We ran PBEsol on HSE06 geometries on the F_N defect in wurtzite gallium nitride (charge +1, spin 1/2, about Cs symmetry, nucleus: Ga with 3 N at 1.90 to 1.91 Å and 1 F at 2.07 Å, 3.44 Å from the atom with the most spin, mean of 2 alike) (remark: this charge is never the stable one; the isotropic part lacks core polarization) and found that its gallium-69 contact hyperfine constant is 88.6 MHz and its axial hyperfine coupling constant b of ⁶⁹Ga (with A∥ = a + 2b) is 9.76 MHz.
When the reaction RuCp2 → C10H9Ru* + H* (by C-H scission; RuCp2 = bis(cyclopentadienyl)ruthenium) at a full inhibitor layer of 3-hexyne (bound by hexyne → C6H9* + ½ H2; 2.7 per nm²) on Cu (111), bare (surface cell area 1.48 nm²) is calculated with r²SCAN+rVV10 (remark: an unconfirmed saddle; the inhibitors move aside, over an unknown barrier), the length of the reacting C–H bond in the transition-state structure is 1.75 angstrom, the length of the reacting H–Cu bond in the transition-state structure is 1.55 angstrom and the length of the reacting C–Cu bond in the transition-state structure is 2.07 angstrom.
We ran transition-state theory on RPBE//r²SCAN+rVV10 on the reaction H* + H* → H2(g) (recombinative desorption) at two neighbouring top atoms (Al-H and Ga-H) on H-precovered GaN(0001) (H-covered to 0.75 monolayer, 1.05 nm² periodic surface cell) (remark: r2SCAN+rVV10 missed its lab check on barriers; the products lie above the transition state) and found that its log10 of the rate constant in s⁻¹ at 700 °C is 4.5, its log10 of the rate constant in s⁻¹ at 900 °C is 6.1 and its log10 of the rate constant in s⁻¹ at 1100 °C is 7.2.
We ran r²SCAN+rVV10 on substitutional Mg_Hf defect at the (010) 180° domain wall of Pca2_1 Hf0.5Zr0.5O2 (same tetragonal pattern in both domains, no polar-layer offset, cation species alternating by plane along [001], defect charge -2, site (0, 0, 0) of the nonpolar parent cell, wall area per defect 53 Å², wall moving by the shift-inside path (O stays within its cation tetrahedron)) (remark: not checked against measurements; the wall slides freely from some places; uncorrected for its images' field, which can attract the wall) and found that its maximum cumulative energy rise as the domain wall passes the defect, easier direction is 0.367 eV and its highest overall energy barrier for domain-wall motion past the defect in the harder direction is 0.369 eV.
We ran r²SCAN+rVV10 on the band of the O-H stretch of hydrogen-bonded OH bonded to two Al (7 modes per cell) on hydroxylated α-Al2O3(0001) with a bridging OH density of 15.3 nm⁻² (1.4 nm² surface cell) (remark: such values missed their lab check in r2SCAN+rVV10; rough for a hydrogen-bonded group) and found that its anharmonic wavenumber estimated from a Morse potential is 3369 cm^-1.
When boron-doped wurtzite AlN, 16.7% of cation sites, column-ordered along the c direction (zero stress, Al40B8N48 supercell, homogeneous polarization switching via the layered hexagonal phase) is calculated with HSE06 on r²SCAN+rVV10 geometries (remark: not checked against measurements), the polarisation switching barrier is 395.2 meV per formula unit.
We ran r2SCAN on the polar Pca2₁ phase of HfO2 with 3.12 cat.% Mg and compensating vacancies on 1.56% of O sites ((111) epitaxial film, biaxial strain of -1%, alloy modelled by one Hf31MgO63 SQS, spatially uniform switching by oxygen transit through the metal planes, via Pbcm) (remark: the same calculation in r2SCAN+rVV10 missed its lab check; real films switch at far lower fields) and found that its forward intrinsic coercive field (maximum-slope estimate from the switching path) is 18.0 MV/cm and its ideal coercive field from the steepest point of the switching energy profile, backward is 18.1 MV/cm.
We ran optB88-vdW//rev-vdW-DF2 on the step with initial state CF* and final state C* + F* on Rh (111) (remark: not checked against measurements) and found that its energy change of the surface reaction, each species adsorbed on its own is 0.41 eV.
When host Si-O bond close to the interface of an amorphous SiO2 film on amorphous InGaZnO4 (0.4 Å into the amorphous InGaZnO4 from interface 1, total charge 0, reaction: Si-O + H2S → Si-SH + H-O) is calculated with r²SCAN+rVV10 (remark: one path at one site in one model; not checked against measurements), the relative energy of the initial state (zero: separated neutral site and H2S gas molecule) is 0.40 eV, the apparent reaction barrier measured from the isolated neutral site and gaseous H2S is 4.03 eV and the final-state energy, E_FS, with the bare neutral site and H2S in the gas phase as the energy zero is 1.81 eV.
We ran PBEsol on wurtzite AlN co-doped with Zn (8.33% of cation sites) and Ti (8.33% of cation sites) ((0001) layer biaxially strained by +1%, one Al40Zn4Ti4N48 quasirandom cell, no configurational averaging) (remark: the same calculation in r2SCAN+rVV10 missed its lab check) and found that its high-frequency dielectric constant perpendicular to the c axis is 5.15 and its extraordinary component of the high-frequency dielectric tensor, E ∥ c is 5.62.
We ran optB88-vdW//r²SCAN+rVV10 on the reaction HfCp(NMe2)3 → Hf(NMe2)3* + C5H5* (HfCp(NMe2)3 = (cyclopentadienyl)tris(dimethylamido)hafnium) on Ru(0001), with a full layer of H in fcc hollows (1.01 nm² cell) (remark: r2SCAN+rVV10 missed its lab check on barriers; crowded by its periodic images) and found that its TS energy relative to separated reactants is 0.73 eV.
When the gas-phase reaction Ti(OMe)4 → Ti(OMe)3 + OMe is calculated with a collision-limit estimate on PBE0-D3(BJ) (remark: not checked against measurements), the log10 of the upper-bound first-order rate constant (s⁻¹) in the high-pressure limit at 200 °C is -20.2, the log10 of the upper-bound first-order rate constant (s⁻¹) in the high-pressure limit at 300 °C is -13.0 and the log10 of the upper-bound first-order rate constant (s⁻¹) in the high-pressure limit at 400 °C is -8.0.